Task: estimate the SG4 result for RbTe (#55) (remark: without LO-TO splitting).
Answer: highest zone-center phonon 159 cm⁻¹

Q: What does PBEsol+D3 give for BaSrBiF (#129) (remark: without LO-TO splitting)?
A: The highest zone-center phonon is 208 cm⁻¹.